Calculated properties

r2SCAN meta-GGA run on amorphous In-Zn-O with In:Zn = 1:1, In atom (bonded to 6 O; 3.85 Å from the defect) at an O vacancy holding one H (charge +1; as H on metal; the missing O was bonded to 1 In and 2 Zn; nearest metals Zn at 1.8 Å, In at 2.1 Å, Zn at 2.4 Å, Zn at 3.4 Å and Zn at 3.5 Å) (remark: not checked against measurements; a learned potential made the glass; the structure isn't a minimum in HSE06; without the cell's charged background, about 0.2 eV higher per unit of positive charge; with the core hole its sign may differ) finished: initial-state In 1s core-level binding energy shift relative to the In average in the defect-free film = 0.05 eV, ΔEB(In 1s, initial state) with respect to the same site in the defect-free cell = 0.04 eV
r2SCAN meta-GGA run on amorphous phase of In-Ga-Zn-O with 1:2:1 cation stoichiometry, In atom (bonded to 5 O; 3.38 Å from the defect) at interstitial H (charge -1; as a hydroxyl; nearest metals Ga at 2.4 Å, Ga at 2.4 Å, In at 2.8 Å, Ga at 2.9 Å and Ga at 3.0 Å) (remark: not checked against measurements; a learned potential made the glass; it may ionize in a larger cell; metals trap two of the electrons, and in HSE06 such forms are almost never as stable as charge +1; includes a lasting rearrangement of the glass; without the cell's charged background, about 0.2 eV higher per unit of positive charge; with the core hole its sign may differ) finished: initial-state In 1s core-level binding energy shift relative to the In average in the defect-free film = -0.16 eV, ΔEB(In 1s, initial state) with respect to the same site in the defect-free cell = 0.04 eV
r2SCAN meta-GGA run on amorphous phase of In-Ga-Zn-O with 10:1:1 cation stoichiometry, In atom (bonded to 6 O; 3.79 Å from the defect) at an O vacancy holding two H (charge 0; as two H on metals; the missing O was bonded to 3 In and 1 Ga; nearest metals Ga at 1.8 Å, In at 2.3 Å, In at 2.4 Å, In at 2.5 Å and In at 3.6 Å) (remark: not checked against measurements; a learned potential made the glass; includes a lasting rearrangement of the glass; with the core hole its sign may differ) finished: initial-state In 1s core-level binding energy shift relative to the In average in the defect-free film = 0.00 eV, ΔEB(In 1s, initial state) with respect to the same site in the defect-free cell = -0.02 eV
r2SCAN meta-GGA run on amorphous phase of In-Ga-Zn-O with 3:2:1 cation stoichiometry, In atom (bonded to 6 O; 2.92 Å from the defect) at interstitial H (charge -1; as H on metal; nearest metals Ga at 1.7 Å, Zn at 1.7 Å, Ga at 2.4 Å, In at 2.9 Å and In at 2.9 Å) (remark: not checked against measurements; a learned potential made the glass; usually not the lowest form at this charge; without the cell's charged background, about 0.2 eV higher per unit of positive charge; with the core hole its sign may differ) finished: initial-state In 1s core-level binding energy shift relative to the In average in the defect-free film = 0.10 eV, ΔEB(In 1s, initial state) with respect to the same site in the defect-free cell = -0.27 eV
r2SCAN meta-GGA run on amorphous In-Zn-O with In:Zn = 5:1, In atom (neighbours O at 2.12, 2.14, 2.16, 2.17, 2.19 and 2.28 Å; nearest metal In at 3.13 Å; 2.7 Å from the defect) at interstitial H (charge +1; as a hydroxyl; nearest metals In at 2.6 Å, In at 2.7 Å, In at 2.7 Å, In at 2.8 Å and In at 2.8 Å) (remark: not checked against measurements; a learned potential made the glass; without the cell's charged background, about 0.2 eV higher per unit of positive charge; with the core hole its sign may differ) finished: initial-state In 1s core-level binding energy shift relative to the In average in the defect-free film = -0.37 eV, ΔEB(In 1s, initial state) with respect to the same site in the defect-free cell = 0.27 eV
r2SCAN meta-GGA run on amorphous In-Ga oxide (In:Ga = 2:1), In atom (neighbours O at 2.11, 2.13, 2.15, 2.24, 2.25 and 2.39 Å; nearest metal In at 3.35 Å; 3.11 Å from the defect) at interstitial H (charge +1; as a hydroxyl; nearest metals Ga at 2.4 Å, In at 2.6 Å, Ga at 2.9 Å, In at 2.9 Å and In at 3.1 Å) (remark: not checked against measurements; a learned potential made the glass; without the cell's charged background, about 0.2 eV higher per unit of positive charge; with the core hole its sign may differ) finished: initial-state In 1s core-level binding energy shift relative to the In average in the defect-free film = 0.39 eV, ΔEB(In 1s, initial state) with respect to the same site in the defect-free cell = 0.46 eV
r2SCAN meta-GGA run on amorphous phase of In-Ga-Zn-O with 5:1:6 cation stoichiometry, In atom (bonded to 6 O; 3.19 Å from the defect) at an O vacancy holding one H (charge -1; as H on metal; the missing O was bonded to 2 In and 1 Ga; nearest metals Ga at 1.6 Å, In at 1.7 Å, In at 2.4 Å, Zn at 3.3 Å and Zn at 3.7 Å) (remark: not checked against measurements; a learned potential made the glass; it may ionize in a larger cell; metals trap two of the electrons, and in HSE06 such forms are almost never as stable as charge +1; without the cell's charged background, about 0.2 eV higher per unit of positive charge; with the core hole its sign may differ) finished: initial-state In 1s core-level binding energy shift relative to the In average in the defect-free film = -0.28 eV, ΔEB(In 1s, initial state) with respect to the same site in the defect-free cell = -0.04 eV
r2SCAN meta-GGA run on amorphous In-Ga-Zn oxide (In:Ga:Zn = 2:1:3), In atom (bonded to 6 O; 3.37 Å from the defect) at interstitial H (charge -1; as a hydroxyl; nearest metals Zn at 2.3 Å, Zn at 2.4 Å, Ga at 2.7 Å, Zn at 2.9 Å and Ga at 3.0 Å) (remark: not checked against measurements; a learned potential made the glass; it may ionize in a larger cell; metals trap two of the electrons, and in HSE06 such forms are almost never as stable as charge +1; without the cell's charged background, about 0.2 eV higher per unit of positive charge; with the core hole its sign may differ) finished: initial-state In 1s core-level binding energy shift relative to the In average in the defect-free film = -0.28 eV, ΔEB(In 1s, initial state) with respect to the same site in the defect-free cell = -0.05 eV
r2SCAN meta-GGA run on amorphous In-Ga-O with In:Ga = 1:1, In atom (neighbours O at 2.12, 2.15, 2.19, 2.20 and 2.39 Å; H at 1.80 Å; nearest metal In at 3.27 Å; 1.8 Å from the defect) at interstitial H (charge -1; as H on metal; nearest metals In at 1.8 Å, In at 2.1 Å, In at 3.1 Å, Ga at 3.3 Å and Ga at 3.3 Å) (remark: not checked against measurements; a learned potential made the glass; usually not the lowest form at this charge; includes a lasting rearrangement of the glass; without the cell's charged background, about 0.2 eV higher per unit of positive charge; with the core hole its sign may differ) finished: initial-state In 1s core-level binding energy shift relative to the In average in the defect-free film = -0.20 eV, ΔEB(In 1s, initial state) with respect to the same site in the defect-free cell = 0.02 eV
r2SCAN meta-GGA run on amorphous phase of In-Ga-Zn-O with 5:1:3 cation stoichiometry, In atom (with a share of the trapped electrons; neighbours O at 2.11, 2.34, 2.43 and 2.64 Å; nearest metal In at 2.97 Å; 1.62 Å from the defect) at an O vacancy holding one H (charge -1; as H on metal; the missing O was bonded to 3 In and 1 Zn; nearest metals In at 1.6 Å, In at 2.0 Å, Zn at 2.1 Å, In at 2.7 Å and In at 3.4 Å) (remark: not checked against measurements; a learned potential made the glass; it may ionize in a larger cell; metals trap two of the electrons, and in HSE06 such forms are almost never as stable as charge +1; without the cell's charged background, about 0.2 eV higher per unit of positive charge; with the core hole its sign may differ) finished: initial-state In 1s core-level binding energy shift relative to the In average in the defect-free film = 0.71 eV, ΔEB(In 1s, initial state) with respect to the same site in the defect-free cell = 0.37 eV
r2SCAN meta-GGA run on InGaZnO4 in the amorphous state, In atom (bonded to 6 O; 3.53 Å from the defect) at interstitial H (charge -1; as H on metal; nearest metals Zn at 1.6 Å, In at 1.9 Å, Zn at 2.5 Å, Ga at 3.5 Å and Ga at 3.5 Å) (remark: not checked against measurements; a learned potential made the glass; usually not the lowest form at this charge; without the cell's charged background, about 0.2 eV higher per unit of positive charge; with the core hole its sign may differ) finished: initial-state In 1s core-level binding energy shift relative to the In average in the defect-free film = -0.02 eV, ΔEB(In 1s, initial state) with respect to the same site in the defect-free cell = -0.03 eV
r2SCAN meta-GGA run on amorphous In-Ga-Zn oxide (In:Ga:Zn = 1:4:1), In atom (bonded to 5 O; 2.73 Å from the defect) at interstitial H (charge -1; as a hydroxyl; nearest metals Zn at 2.7 Å, In at 2.7 Å, In at 3.1 Å, Zn at 3.2 Å and Ga at 3.3 Å) (remark: not checked against measurements; a learned potential made the glass; metals trap two of the electrons, and in HSE06 such forms are almost never as stable as charge +1; without the cell's charged background, about 0.2 eV higher per unit of positive charge; with the core hole its sign may differ) finished: initial-state In 1s core-level binding energy shift relative to the In average in the defect-free film = -0.20 eV, ΔEB(In 1s, initial state) with respect to the same site in the defect-free cell = 0.12 eV